formula	space group	theory	result
Y3PdGa5	P-62m	DFT (r2SCAN)	resistivity times mean free path along worst axis 38.1 ×10⁻¹⁶ Ω m²
MgFe3P2	C2/m	DFT (r2SCAN)	resistivity times mean free path along worst axis 69.3 ×10⁻¹⁶ Ω m²; spin polarisation of current -15 %
Y2Mg3In	Fmmm	DFT (r2SCAN)	resistivity times mean free path along worst axis 29.1 ×10⁻¹⁶ Ω m²; spin polarisation of current -11 %
HfGa4Al	P21/m	DFT (r2SCAN)	resistivity times mean free path along worst axis 22.7 ×10⁻¹⁶ Ω m²
Mn2RhTe6	P-31m	r2SCAN+rVV10	resistivity times mean free path along worst axis 47.8 ×10⁻¹⁶ Ω m²
BaAu2ZnGa	I-4m2	DFT (r2SCAN)	resistivity times mean free path along worst axis 34.6 ×10⁻¹⁶ Ω m²
UScTc2	P4/mmm	DFT (r2SCAN)	resistivity times mean free path along worst axis 11.7 ×10⁻¹⁶ Ω m²; spin polarisation of current -6 %
MnFe3Pt12	P4/mmm	DFT (r2SCAN)	resistivity times mean free path along worst axis 14.1 ×10⁻¹⁶ Ω m²; spin polarisation of current 3 %